- amorphous SiO2 with 4.1 OH per nm², etch step (*O)2Si(OH)2 + HF(g) + HF(g) → (*O)2SiF(OH) + HF(g) + H2O(g) (HF replacing OH, with a second HF as the proton's relay), at a site where one Si atom starts bonded to O at 1.60, O at 1.63, O at 1.64, O at 1.64 Å, 1.45 nm² cell: ωB97M-V//r²SCAN+rVV10 (remark: r2SCAN+rVV10 missed its lab check on barriers; a higher saddle may lie on the way; one patch of a glass that a learned potential made; one site of one small amorphous model; the surface is metastable, as it has a lower form) activation barrier relative to the adsorbed state 0.76 eV, apparent activation barrier relative to the separated reactants -0.36 eV, activation energy of the reverse reaction, measured from the adsorbed products 0.67 eV, overall activation energy with desorption included, taken as the largest climb from any state to a later one 0.91 eV
- H-Ge(111) surface with each top Ge atom singly terminated, etch step (*Ge)GeHCl2 → *GeCl + GeHCl(g) (GeHCl leaving), cell area 1.25 nm²: rev-vdW-DF2//r²SCAN+rVV10 (remark: r2SCAN+rVV10 missed its lab check on barriers; a lower path may exist; the saddle may be that of another motion) activation energy 1.13 eV, reverse activation energy from an intermediate 0.37 eV, effective barrier (largest energy rise from an earlier to a later state along the pathway, including desorption) 1.50 eV